Calculated properties

Crystal, Symmetry, System, Functional, Result, measured
rhombohedral MgSn2As2 (magnesium tin arsenide), "R-3m, rhombohedral", -, GGA-PBEsol, lowest zone-center optical phonon frequency (negative if imaginary) 67.87 cm⁻¹, -
Li3N, P6/mmm, "+2% biaxial strain in the (0001) plane, other dimensions held", r2SCAN+D4, lowest zone-center optical phonon frequency (negative if imaginary) 60.43 cm⁻¹; ⟨ε∞⟩ 5.124; direction-averaged n(0) 2.264, "unstrained Li3N (P6/mmm): refractive index = 2.12 (at 589 nm, only one index listed)"
tetragonal Ti2Co4GeAl, "P4/mmm, tetragonal", -, MACE-MPA-0 (machine-learned potential), lowest zone-center optical phonon frequency (negative if imaginary) 128.1 cm⁻¹, -
monoclinic MoNbAs3 (molybdenum niobium arsenide), "C2/m, monoclinic", -, GGA-PBEsol, lowest zone-center optical phonon frequency (negative if imaginary) 91.48 cm⁻¹, -
rhombohedral Rb2SnSe2O8, "R-3m, rhombohedral", -, GGA-PBEsol, lowest zone-center optical phonon frequency (negative if imaginary) -30.36 cm⁻¹; ⟨ε∞⟩ 3.492; direction-averaged n(0) 1.869; birefringence (ne − no) -0.145, -
tetragonal Mn2RuGaN (manganese ruthenium gallium nitride), "P4/mmm, tetragonal", -, PET-OMat-S (machine-learned potential), lowest zone-center optical phonon frequency (negative if imaginary) 112.8 cm⁻¹, -
monoclinic MgAu2SiS2Se2, "C2, monoclinic", -, GGA-PBEsol, lowest zone-center optical phonon frequency (negative if imaginary) 41.15 cm⁻¹; ⟨ε∞⟩ 7.887; direction-averaged n(0) 2.808, -
cubic Nb-Mo compound NbMo, "Pm-3m, cubic", uniaxial [110] strain of -3%, PET-OMAD-S (machine-learned potential), lowest zone-center optical phonon frequency (negative if imaginary) 246.3 cm⁻¹, -